First-principles data

atomic I adsorbed on Si-terminated CoSi2(111) precovered with 6.3 I per nm², supercell area of 1.12 nm²
functional: RPBE//rev-vdW-DF2
remark: the same calculation in rev-vdW-DF2 missed its lab check on clean surfaces
binding energy to the surface (negative if bound): -0.88 eV
coverage-induced change in adsorption energy from the clean surface (positive if weaker): 1.09 eV

the gas-phase dissociative ionization e⁻ + Rh(NMe2)3 → Rh(NMe2)2 + NMe2⁺ + 2 e⁻
functional: ωB97M-V//ωB97X-D3(BJ)
remark: not checked against measurements; a ground state's spin is unsure; the ion is taken intact, though it has a lower isomer
thermodynamic energy threshold E_thr at 0 K: 11.09 eV

HCl on AlN(0001), top Al atoms three-quarters OH-terminated and one-quarter H2O-terminated, coverage 1.00 per nm², reacted: split into Cl (unbound) and H (on O), 1 Cl-H bond opened
functional: ωB97M-V//r2SCAN+rVV10
remark: not checked against measurements; the slab has an unscreened polarization field; the surface is metastable, as it has a lower form; other products may be lower
ΔE_ads, reactive, from the gas phase (exothermic < 0): -0.77 eV

α-cristobalite SiO2(101) with a single-silanol density of 4.9 nm⁻², band of the antisymmetric deformation of CH3 bonded to O (mixed with the antisymmetric deformation of CH3 bonded to C; 2 modes per cell) at the reacting site after the step O-H* + Hf(MeCp)2Me(OMe) → O-Hf(MeCp)2(OMe)* + CH4, 1.6 nm² surface cell
functional: rev-vdW-DF2
remark: such values missed their lab check in r2SCAN+rVV10; the product may have lower forms
intensity-weighted band center in the harmonic approximation: 1444 cm⁻¹

bcc W(110)–fcc Cu(111) heterointerface (interfacial Cl, Γ = 7 atoms/nm²), bottom layer named first, 14:18 surface-cell coincidence, residual strain ≤ 1.3%, close-packed rows at 6° to those of the preceding crystal
functional: r²SCAN
remark: this method missed its lab check; an idealized interface; the parted faces rebuild
work of separation for the easiest cleavage plane: 0.98 J/m2

a-InGaZnO4 with an OH site density of 6.9 sites/nm², reaction [C4H9S]* + Ru(tmm)(CO)3 → [C4H9S]Ru(tmm)(CO)2* + CO (Ru(tmm)(CO)3 = tricarbonyl(trimethylenemethane)ruthenium) at a full inhibitor layer of butanethiol (bound by BuSH + OH* → C4H9S* + H2O; 5.2 per nm²), A = 1.16 nm², P = 10 Pa
functional: transition-state theory on optB88-vdW//r2SCAN+rVV10
remark: not checked against measurements; a higher saddle may lie on the way; from a constrained structure, not a true saddle; one patch of a glass that a learned potential made; the slab has a lower form; with estimated vibrations
Arrhenius parameter Ea for the rate constant from the adsorbed state at 250 °C: 2.83 eV
log10 k_fwd (k_fwd in s⁻¹, adsorbed reactant) at 250 °C: -14.4
log10 of the reaction probability per surface collision at 250 °C: -26.0

near-interface Ge_In plus H in an a-HfO2/a-In2O3 stack, d_int = 3.1 Å (in a-In2O3, from interface #1)
functional: HSE
remark: one site in one model
net spin magnetic moment in charge state +4: 0.00 μB

bare Ir(111), C atom (in C8H13Pt; bonded to 3 H and Pt; one of 2 alike) of the adsorbed product of the step Pt(MeCp)Me3 → Pt(MeCp)Me2* + Me*, coverage 0.98 per nm²
functional: RPBE ΔSCF on r2SCAN+rVV10 geometries
remark: its lab check passed, but had no case like this; the product may have lower forms
C 1s binding energy (referenced to the Fermi level, calibrated to one measured line): 283.11 eV

gas-phase dissociative electron attachment e⁻ + Si(O)MeCl → Si(O)Me⁻ + Cl
functional: PBE0-D3(BJ)//ωB97X-D3(BJ)
remark: not checked against measurements
thermodynamic energy threshold E_thr at 0 K: 2.76 eV

tetragonal (P42/nmc) HfO2 with Al on 6.25% of the cation sites and Ta on 6.25% of the cation sites, clamped to the polar phase's (001) plane at 0% biaxial strain, in its own lowest orientation, one quasi-random Hf28Al2Ta2O64 cell
functional: r2SCAN+rVV10
remark: the tetragonal cell is distorted, and is tetragonal only on average
effective coordination of Al atoms: 4.0
d_mean(Al), bond length: 1.795 Å
effective coordination of Hf atoms: 6.3
d_mean(Hf), bond length: 2.111 Å
effective coordination of Ta atoms: 6.3
d_mean(Ta), bond length: 2.025 Å

Si, nitrogen at an interstitial site next to a sulfur substitutional (N_i–S_Si), charge +1, Cs symmetry, local vibrational mode: the 2nd highest of 3
functional: PBEsol at r2SCAN's lattice
harmonic mode frequency ω (64-site supercell, Brillouin zone sampled at one point): 689 cm⁻¹

OH-terminated a-MoO3 (4.1 OH/nm²) as a model for molybdenum native oxide, reaction O-H* + Si(nPr)(OMe)3 → O-Si(nPr)(OMe)2* + MeOH (Si(nPr)(OMe)3 = trimethoxy(propyl)silane), surface cell area 1.46 nm²
functional: HSE06-D3(BJ)//r2SCAN+rVV10
remark: r2SCAN+rVV10 missed its lab check on barriers; a lower path may exist; one patch of a glass that a learned potential made
activation energy from the adsorbed state: 0.91 eV
transition-state energy referenced to the reactants at infinite separation: -0.18 eV

gaseous WMe3, name: trimethyltungsten
functional: ωB97M-V//ωB97X-D3(BJ)
weight of W-centered 5d orbitals in the vertical-ionization hole orbital: 90 %
weight of H-centered 1s orbitals in the vertical-ionization hole orbital: 8 %
RMS radius of the orbital vacated by vertical ionization: 1.4 Å

pair of neutral S and Zr atoms in vacuum, lowest unrestricted SCF solution located
functional: scalar-relativistic LDA
remark: unlike r2SCAN's
net number of unpaired electrons at 1.8 Å: 0.00
net number of unpaired electrons at 2 Å: 0.00

loss of the cyclic CCHCHCHCHCH ligand from adsorbed Ru(cyclo-CCHCHCHCHCH) to the Ru(10-11) surface, leaving Ru*
functional: rev-vdW-DF2
remark: this method puts whole depositions too far uphill
reaction energy with each species adsorbed separately: -0.15 eV

bare TiN(100), O atom (bonded to C, and to Ti of the surface) of intact adsorbed MeCHO, coverage 0.86 per nm²
functional: r2SCAN ΔSCF on r2SCAN+rVV10 geometries
remark: not checked against measurements
core-level O 1s binding-energy shift (relative to O bonded to C in gaseous MeCHO, after adding the adsorbate-free surface's work function): -5.23 eV
initial-state part of the O 1s shift (relative to O bonded to C in gaseous MeCHO, after adding the adsorbate-free surface's work function): -1.34 eV
final-state (screening) part of the O 1s shift (relative to O bonded to C in gaseous MeCHO, after adding the adsorbate-free surface's work function): -3.89 eV

polar orthorhombic (Pca21) HfO2 with Al on 6.25% of the cation sites and compensating vacancies on 1.56% of the O sites, (111) film at -2% biaxial strain, one quasi-random Hf30Al2O63 cell, uniform polarization reversal through the tetragonal structure
functional: r2SCAN+rVV10
remark: the polar phase is strongly distorted; the tetragonal structure is distorted
mean anion–cation relative displacement: 0.430 Å
path-averaged dynamical charge of the anion: -1.96 e

amorphous gallium zinc oxide with an atomic Ga:Zn ratio of 1:2, Zn atom (bonded to 5 O; 3.62 Å from the defect) at interstitial H (charge -1; as H on metal; nearest metals Zn at 1.7 Å, Zn at 1.7 Å, Zn at 2.8 Å, Ga at 2.8 Å and Zn at 3.1 Å)
functional: r²SCAN
remark: not checked against measurements; a learned potential made the glass; usually not the lowest form at this charge; without the cell's charged background, about 0.2 eV higher per unit of positive charge; with the core hole its sign may differ
initial-state Zn 1s core-level binding energy shift relative to the Zn average in the defect-free film: -0.45 eV
Zn 1s binding energy shift without final-state effects, relative to the same atom in the absence of the defect: 0.07 eV

Mg/Nb co-substituted Pca2₁ ZrO2 (Mg on 3.12% of cation sites, Nb on 6.25% of cation sites), fully relaxed, single Zr29Nb2MgO64 SQS
functional: DFT-LDA
remark: not checked against measurements
tr(ε∞)/3: 5.56

amorphous HfO2 film on amorphous SiO2, Hf atom (bonded to 1 H at 1.80 Å and 5 O at 2.05 to 2.31 Å; bonded to the added H; 1.0 Å into the amorphous HfO2 from the interface) at interstitial H (charge -1; 0.5 Å into the amorphous SiO2 from the interface) in a stack
functional: PBEsol ΔSCF on HSE06 geometries
remark: atoms' shifts narrowly missed their lab check; one small model of the interface; includes a wider rearrangement of the stack; the frozen core made Hf's shifts 21% too large in test molecules
Hf 4f core-level shift (CLS) referenced to the same atom in the defect-free cell: -0.37 eV
Hf 4f core-level shift in the initial-state approximation, with respect to the same atom in the absence of the defect: -0.32 eV
final-state (screening) contribution to the Hf 4f binding energy shift relative to the same atom in the defect-free structure: -0.05 eV

dissociation of adsorbed CH3CHCHCH2 into adsorbed CH2CHCHCH2 and H on Mo(110)
functional: harmonic transition-state theory on r2SCAN+rVV10//rev-vdW-DF2
remark: the same calculation in rev-vdW-DF2 missed its lab check on barriers
log10 kf(200 °C) in s⁻¹: 10.7
log10 kf(300 °C) in s⁻¹: 11.2
log10 kf(400 °C) in s⁻¹: 11.5
log10 kb (s⁻¹ per site, unit coverages) at 300 °C: 5.0

GaN, substitutional sulfur impurity at the nitrogen site (S_N), charge +1, atom: Ga with 3 N at 1.91 Å and 1 S at 2.25 Å, 2.3 Å from the defect
functional: r²SCAN
net Bader charge on Ga in the ground state: 1.55 e
Ga Bader charge variation ΔQ with respect to the perfect lattice: -0.06 e

amorphous indium zinc oxide with an atomic In:Zn ratio of 1:3, O atom (bonded to 1 In and 3 Zn; 2.97 Å from the defect) at interstitial H (charge +1; as a hydroxyl; nearest metals Zn at 2.3 Å, Zn at 2.4 Å, Zn at 2.4 Å, Zn at 2.6 Å and Zn at 2.6 Å)
functional: r²SCAN
remark: not checked against measurements; a learned potential made the glass; without the cell's charged background, about 0.2 eV higher per unit of positive charge; with the core hole its sign may differ
initial-state O 1s core-level binding energy shift relative to the O average in the defect-free film: 0.03 eV
O 1s binding energy shift without final-state effects, relative to the same atom in the absence of the defect: 0.09 eV

β-Si3N4(0001) functionalized with Si-H (6.0 nm⁻²) and NH (6.0 nm⁻²), butanethiol adsorbed, surface cell area 1.50 nm²
functional: optB88-vdW//r2SCAN+rVV10
remark: not checked against measurements
adsorption energy for molecular (undissociated) adsorption, negative if favorable: -0.68 eV